Computed values

[TASK] chalcopyrite CuBSe₂: TASK-calculated energy separation between the lowest direct gap and the fundamental gap = 0.00 eV
[TASK] yavapaiite-type BaGe(PO₄)₂: TASK-calculated energy separation between the lowest direct gap and the fundamental gap = 0.00 eV
[TASK] orthorhombic GaSbO₄ [Cmmm]: TASK-calculated energy separation between the lowest direct gap and the fundamental gap = 0.00 eV
[TASK] MgAl₂O₄ spinel [Fd-3m]: TASK-calculated energy separation between the lowest direct gap and the fundamental gap = 0.01 eV